Computed values

ZrGe in Cmcm, no. 63, -3% biaxial strain in the (001) plane by DFT (LDA) (remark: without LO-TO splitting) → top zone-centre optical mode 276 cm-1
IrPt4 in I4/m, no. 87 by DFT-r2SCAN → ρ_calc 21.45 g/cm3, mean nearest-neighbour distance 2.755 Å, a 6.199 Å, unit-cell edge length c 3.918 Å, mean Ir-site bond distance (CN = 12) 2.766 Å
Sr2CrO2Cl2 in I4/mmm by DFT-PBEsol (remark: not the ground state) → heat of formation -2.34 eV/atom
SrMgGe in Pnma, no. 62 by DFT (LDA) → cell volume per atom 24.2 Å³/atom
Cr2MoFe in R-3m, no. 166 by DFT-r2SCAN (remark: doubtful) → heat of formation 0.31 eV/atom
LiBa2TiO6 in Fm-3m by SOGGA (remark: doubtful; without LO-TO splitting) → top zone-centre optical mode 630 cm-1
Sc3In2GaN6 in P3m1, +2.25% shear strain between [1-100] and [0001] by DFT-PBEsol → calculated band gap Eg 1.27 eV
InAl3N3P in Pm by DFT-HSE06 → calculated Eg (direct) 0.751 eV